{"compound": "Pca2₁ ZrO2 with 6.25% Ga on cation sites, compensated by vacancies on 1.56% of O sites", "system": "lattice-matched to the polar phase's (001) plane under +1% biaxial strain, own minimum-energy orientation, cation disorder from a single Zr30Ga2O63 SQS", "method": "r²SCAN", "remark": "not checked against measurements", "total energy relative to the ferroelectric orthorhombic (Pca2_1) film [meV per formula unit]": -4.3}
{"compound": "SiBr2Cl2* scission to SiBrCl2* + Br* on Si-terminated ZrSi2 (021) (axis convention c < a < b)", "method": "rev-vdW-DF2", "remark": "this method missed its lab check; DFT didn't follow the whole path", "forward activation barrier from the adsorbed reactant [eV]": 0.18, "TS energy vs. gas-phase reactant [eV]": -0.27}
{"compound": "cyclo[CH2CH2CH2CH2CH2CH2CH2CH]* → cyclo[CH2CH2CH2CH2CH2CH2CHCH]* + H* step on η2-CuAl(001) (Al/Cu termination, axes b < c < a)", "method": "RPBE//rev-vdW-DF2", "forward activation barrier from the adsorbed reactant [eV]": 0.96}
{"compound": "loss of one H atom from adsorbed CHCCHCHCC to the Rh(100) surface, leaving CCCHCHCC* and H*", "method": "rev-vdW-DF2", "d(C–H) at the transition state for the bond being cleaved [Å]": 1.56, "ν‡ (magnitude of the imaginary frequency, fixed slab) [cm^-1]": 811, "q_ads(TS), net Bader charge [e]": -0.93, "ZPE correction to the forward barrier [eV]": -0.14}
{"compound": "gas-phase dissociative electron attachment e⁻ + SbCl3(SMe2) → SbCl2(SMe2)⁻ (as loosely held pieces) + Cl", "method": "r2SCAN-D4//ωB97X-D3(BJ)", "remark": "not checked against measurements; a ground state's spin is unsure", "thermochemical threshold at 0 K [eV]": 1.75}
{"compound": "2H-aluminium nitride", "system": "pair made of a missing aluminum atom and hafnium incorporated on the aluminum sublattice, charge 0, spin 1, about Cs symmetry, nucleus: Al with 4 N at 1.87 to 1.89 Å, 1.89 Å from the atom with the most spin, mean of 2 alike", "method": "PBEsol on HSE06 geometries", "²⁷Al quadrupolar coupling constant [MHz]": 3.51, "N↑ − N↓ in the atom's Voronoi cell [electrons]": 0.004}
{"compound": "Ta substituting for Si at the coincidence interface of Si-terminated CoSi2(111) with two sheets of graphene", "system": "one solute atom per 1.10 nm², matched at 3:7 surface cells, rotated by 10.9°, graphene strained by 0.1% and 0.1%", "method": "r2SCAN+rVV10", "remark": "the same calculation in r2SCAN missed its lab check; an idealized interface, with no sites tried inside the graphene", "solute-induced change in the work of separation per solute atom in the Rice-Wang model, solute on the CoSi2 side after fracture (negative = embrittling) [eV]": 0.03, "change in Griffith work of interfacial separation due to the solute, per unit area, solute on the CoSi2 free surface after cleavage [J m⁻²]": 0.00}
{"compound": "cubic gallium monoarsenide", "system": "pair made of a missing gallium atom and carbon incorporated on the arsenic sublattice, total magnetization (μB): 2 for q = -2, 1 for q = -3", "method": "r²SCAN", "remark": "the pair isn't bound at some charges; this method missed its lab check", "(-2/-3) triple acceptor level above the valence band [eV]": 0.52, "(-2/-3) triple acceptor level below the conduction band [eV]": 0.43}
{"compound": "wurtzite gallium mononitride", "space_group": "P6_3mc, hexagonal", "system": "pair made of an interstitial lithium atom and lithium incorporated on the gallium sublattice, charge +1, spin 1, about Cs symmetry, nucleus: Ga with 4 N at 1.92 to 1.94 Å, 1.94 Å from the atom with the most spin, mean of 2 alike", "method": "PBEsol on HSE06 geometries", "CQ(⁶⁹Ga) [MHz]": 9.58, "N↑ − N↓ in the atom's Voronoi cell [electrons]": -0.002}
{"compound": "the transition state in the aqueous cleavage of the Si-O bond of Si(CH2Cl)(CH3)2-OSiH3 (a cluster model of a silylated oxide or low-k film) by acid hydrolysis with H3O⁺", "system": "3 further explicit waters, etchant at 1 mol/L, direct path with no adduct; at this point: Si-O forms, Si-O breaks and H transfer", "method": "ωB97M-V/SMD//B3LYP-D4", "Si–O(leaving group) Wiberg bond index": 0.52, "IAO charge on the central Si atom [e]": 1.52, "IAO charge on the leaving O [e]": -0.86, "WBI of the forming Si–O bond": 0.09}
{"compound": "amorphous 4:1:1 indium-gallium-zinc oxide", "system": "O atom (bonded to 2 In and 1 Ga at 1.86 to 2.17 Å), pristine, quenched model 7", "method": "LAK on r2SCAN geometries", "remark": "such values missed their lab check; a learned potential made the glass", "NQCC C_Q for ¹⁷O [MHz]": 5.24}
{"compound": "the reaction Ti(N(CH3)2)4* → Ti(N(CH3)2)3* + N(CH3)2* on Si-terminated C54-TiSi2(111) precovered with 7.7 CH3 per nm²", "system": "1.82 nm² cell", "method": "r2SCAN+rVV10//rev-vdW-DF2", "remark": "the same calculation in rev-vdW-DF2 missed its lab check on clean surfaces' barriers; the barrier may be too high, as the path starts above the reactants' lowest state; the surface itself rearranges; the layer rearranges into a higher form than its reference, and a lower one may exist; the clean surface was searched harder than the layer; it binds differently on the clean surface", "change in transition-state energy from the clean surface, with both energies relative to the gas [eV]": 3.40}
{"compound": "H3PO4-mediated Si–N bond cleavage in the Si(OH)3-NHSiH3 cluster model of SiN_x in water", "system": "1 M etchant, 4 more waters treated explicitly, associative channel", "method": "LC-ωPBE-D3(BJ)/SMD//B3LYP-D4", "remark": "this method missed its lab check", "Gibbs energy change ΔG for forming the prereaction complex from the separated reactants at 25 °C [kJ/mol]": 23.8, "ΔG of TS1 for Si-O bond formation at 25 °C with respect to the separate reactants [kJ/mol]": 40.2, "Gibbs free energy of the intermediate (adduct) relative to the separated reactants at 25 °C [kJ/mol]": 7.0, "free energy of the second transition state (Si–N bond breaking) relative to the isolated reactants at 25 °C [kJ/mol]": 24.5, "Gibbs free energy of the product complex relative to the separated reactants at 25 °C [kJ/mol]": -35.1}
{"compound": "amorphous In-Ga mixed oxide with a molar In-to-Ga ratio of 2:1", "system": "O atom (bonded to 3 Ga; 2.50 Å from the defect) at an O vacancy holding one H (charge -1; as H on metal; the missing O was bonded to 2 In and 1 Ga; nearest metals Ga at 1.6 Å, In at 1.9 Å, In at 2.4 Å, In at 3.1 Å and Ga at 3.1 Å)", "method": "HSE06 on r2SCAN geometries", "remark": "such values missed their lab check; a learned potential made the glass; metals trap two of the electrons, and in HSE06 such forms are almost never as stable as charge +1", "NQCC C_Q for ¹⁷O [MHz]": 5.78}
{"compound": "Ge4SeS3", "space_group": "P-1, triclinic", "system": "phosphorus incorporated on the sulfur sublattice, ordered alloy, 2i site 3-fold coordinated by Ge, average bond length 2.44 Å, elemental reservoirs", "method": "rev-vdW-DF2 with HSE06 band edges", "remark": "not checked against measurements", "defect formation energy at mid-gap [eV]": 0.94, "stable charge state q at midgap EF [e]": -1}
{"compound": "MgZn7Se8", "space_group": "F-43m", "system": "C on Zn's site, an ordered alloy, on the 24g site with 4 Se neighbours at a mean 2.46 Å", "method": "HSE", "shortest C–Se bond length, q = +2 [Å]": 2.03, "off-center displacement of C (charge state +2) [Å]": 0.01, "shortest C–Se bond length, q = +1 [Å]": 1.94, "off-center displacement of C (charge state +1) [Å]": 0.57, "shortest C–Se bond length, q = 0 [Å]": 2.21, "off-center displacement of C (charge state 0) [Å]": 0.06}
{"compound": "bare C-type (bixbyite) Y2O3(111)", "system": "etch step *OH + *OH → *O + H2O(g) (H2O forming from OH and a neighbouring OH; once the site has reacted with 2 HCl), computational cell spanning 1.94 nm² in the surface plane", "method": "transition-state theory on rev-vdW-DF2//r2SCAN+rVV10", "remark": "not checked against measurements; the initial surface may have a lower form; the products lie above the transition state; the saddle may be that of another motion", "log10 rate constant for passage through the transition state (s⁻¹, T = 25 °C)": -22.0, "log10 rate constant for passage through the transition state (s⁻¹, T = 250 °C)": -6.7, "log10 rate constant for passage through the transition state (s⁻¹, T = 600 °C)": 1.3}
{"compound": "bixbyite In2O3", "space_group": "Ia-3", "system": "C on O's site next to Zn on In's site, in its lowest form at each charge", "method": "HSE", "remark": "not checked against measurements", "algebraically smallest eigenvalue of Pij, the elastic dipole tensor, in the +3 charge state with EF at the valence-band edge (positive if the crystal expands) [eV]": 9.3, "P2 (principal elastic dipole components ordered P1 ≤ P2 ≤ P3, positive = expansive), q = +3, EF = E_VBM [eV]": 11.3, "most positive principal value of the elastic dipole tensor for charge state +3, Fermi level pinned at the VBM (positive for an expansive defect) [eV]": 19.8}
{"compound": "boron nitride", "space_group": "F-43m, cubic", "system": "V substituting for B at an undissociated screw dislocation, b = 1/2⟨110⟩, u = ⟨110⟩, minimum-energy core found, linear defect density of one per 10.2 Å", "method": "HSE06 on r2SCAN geometries", "remark": "the same calculation in r2SCAN missed its lab check in Si", "dislocation binding energy of the defect with charge 0, positive if attractive [eV]": 2.04, "dislocation binding energy of the defect with charge +1, positive if attractive [eV]": 2.22, "dislocation binding energy of the defect with charge -1, positive if attractive [eV]": 3.34}
{"compound": "Al(111) with no preadsorbed species", "system": "band of the antisymmetric Si-C stretch of CH3 bonded to Si (mixed with the rock of CH3 bonded to Si; 2 modes per cell) at the reacting site after the step SiMe3(NMe2) → SiMe3* + NMe2*, cell covering 1.1 square nanometres", "method": "r2SCAN+rVV10", "remark": "not checked against measurements; the product may have lower forms", "out-of-plane IR intensity per cell [km/mol]": 0.0}
{"compound": "aqueous cleavage of the Ge-Ge bond of Ge(OGeH3)(GeH3)2-GeH3 (a cluster model of germanium under its native oxide) by water", "system": "associative pathway in pure water, 3 extra explicit H2O", "method": "ωB97M-V/C-PCM//B3LYP-D4", "remark": "this method missed its lab check; the change with temperature is unreliable; ωB97M-V's barriers for Ge and SiGe are far above those from measured etch rates", "log10(k_Eyring/s⁻¹) per bond at 80 °C in pure water": -11.2, "log10(k_Eyring/s⁻¹) per bond at 160 °C in pure water": -8.5}
{"compound": "clean (-111) facet of monoclinic HfO2", "system": "reaction GaEt3 → GaEt2* + Et* (dissociative adsorption), cell cross-section 1.31 nm² parallel to the surface", "method": "HSE06-D3(BJ)//r2SCAN+rVV10", "remark": "not checked against measurements", "pre-reaction adsorption energy, negative when bound [eV]": -2.02, "reaction energy relative to the separated reactants [eV]": -1.55, "reaction energy ΔE, separated reactants → product, at the most favorable site found [eV]": -1.82}
{"compound": "titanium monosilicide", "space_group": "Pnma, orthorhombic", "system": "V_Ti–P complex, P adjacent to 2 Si and 6 Ti, one Si_Ti antisite formed by Si vacating its own site, E_f(vacancy) included, reference states: P2 gas for P, the pure element for removed Ti", "method": "RPBE on rescaled r2SCAN geometries", "remark": "not checked against measurements", "E_sol (no ZPE) [eV]": 2.61, "E_sol incl. r2SCAN ZPE [eV]": 2.65}
{"compound": "Cl-terminated Si(100)-(2×1) (one Cl per dimer atom)", "system": "one impact of a neutral 75 eV Ar atom, perpendicular incidence, impact site 0.1 Å from the centre of the largest hollow among the top atoms, path missing Si (1.2 Å below the top) by 1.90 Å and Si (2.5 Å below the top) by 0.15 Å, slab temperature 0 K, depth origin at the host's highest atom, increasing downward", "method": "r2SCAN molecular dynamics", "remark": "one trajectory, not a mean", "distance between the projectile and the closest atom at time 523.4 fs [Å]": 2.89}
{"compound": "MgF2(110)", "system": "ligand transfer F* + SiCl3(CH3) → Cl* + SiFCl2(CH3), which hands Cl to a top Mg atom (originally bonded to 5 F), simulation cell with a 1.58 nm² cross-section parallel to the surface", "method": "RPBE//r2SCAN+rVV10", "remark": "r2SCAN+rVV10 missed its lab check on barriers", "Ea from the adsorbed state [eV]": 0.91, "transition-state energy relative to the separated reactants [eV]": 0.96, "reverse activation barrier relative to the adsorbed products [eV]": 0.33}
{"compound": "substitutional Nb on the Zr site in amorphous ZrB2", "system": "averaged over sites", "method": "r²SCAN", "remark": "a learned potential made the glass", "QTAIM charge of Nb [e]": 1.13, "atoms-in-molecules (AIM) volume of Nb [Å³]": 14.7, "local magnetic moment of Nb [Bohr magnetons]": 0, "nearest-neighbor distance of Nb [Å]": 2.34}
{"compound": "parallel bilayer of H-WTe2 on PtS2 in AbC CaC stacking", "system": "sites labeled bottom to top, uppercase for anions and lowercase for cations, strained to the same lattice parameter", "method": "rev-vdW-DF2", "remark": "not checked against measurements; sensitive to the choice of valence shells", "energy relative to AbC AbA stacking [meV per unit cell]": 82.55, "interlayer distance between facing atomic planes [Å]": 3.844}
{"compound": "Al at the coincidence interface of Cu(111) with two sheets of 2H-MoS2", "system": "solute coverage 1 atom per 1.04 nm², 19:12 coincidence cell, 6.6° rotation, MoS2 strained -0.2% and -0.2%", "method": "r2SCAN+rVV10", "remark": "not checked against measurements; an idealized interface, with no sites tried inside the MoS2", "solute binding energy at the most stable site relative to a substitutional site in bulk Cu, negative if bound [eV]": 0.06}
{"compound": "amorphous 3:2:1 indium-gallium-zinc oxide", "system": "O atom (neighbours In at 2.06 Å (which has 6 O), In at 2.13 Å (5 O), Zn at 2.14 Å (5 O), In at 2.37 Å (4 O); 3.51 Å from the defect) at an O vacancy holding one H (charge -1; as H on metal; the missing O was bonded to 2 In, 1 Ga and 1 Zn; nearest metals Ga at 1.6 Å, In at 2.1 Å, In at 2.2 Å, Zn at 2.9 Å and Zn at 3.0 Å)", "method": "LAK ΔSCF on r2SCAN geometries", "remark": "not checked against measurements; a learned potential made the glass; it may ionize in a larger cell; metals trap two of the electrons, and in HSE06 such forms are almost never as stable as charge +1; without the cell's charged background, about 0.2 eV higher per unit of positive charge", "O 1s core-level shift (CLS) from the mean O binding energy in the pristine film [eV]": -0.82}
{"compound": "Ni(111) (FM state) with Pt on one Ni site 4.0 Å deep", "method": "BEEF-vdW on rescaled rev-vdW-DF2 geometries", "remark": "the same calculation in rev-vdW-DF2 missed its lab check on pure metals", "substitution energy of Pt for Ni relative to solid Pt and ferromagnetic bulk Ni [eV]": -0.12}
{"compound": "galena (PbS)", "space_group": "Fm-3m", "system": "Cl on S's site", "method": "r2SCAN+rVV10 with HSE06 band edges + a hydrogenic model with r2SCAN's band mass", "remark": "spin-orbit coupling matters here, and is left out; this method missed its lab check", "(+1/0) donor level above the valence band [eV]": 0.80, "(+1/0) donor level below the conduction band [eV]": 0.00}
{"compound": "gaseous BCl2(dmae)", "system": "name: dichloro(2-dimethylaminoethoxy)borane", "method": "G0W0@ωB97X-D3(BJ)//ωB97X-D3(BJ)", "remark": "not checked against measurements", "negative of the energy of occupied level 19 relative to vacuum, counted from the highest, degenerate levels grouped [eV]": 20.7, "negative of the energy of occupied level 20 relative to vacuum, counted from the highest, degenerate levels grouped [eV]": 22.4, "negative of the energy of occupied level 21 relative to vacuum, counted from the highest, degenerate levels grouped [eV]": 24.1, "negative of the energy of occupied level 22 relative to vacuum, counted from the highest, degenerate levels grouped [eV]": 24.3, "negative of the energy of occupied level 23 relative to vacuum, counted from the highest, degenerate levels grouped [eV]": 24.9, "negative of the energy of occupied level 24 relative to vacuum, counted from the highest, degenerate levels grouped [eV]": 30.2}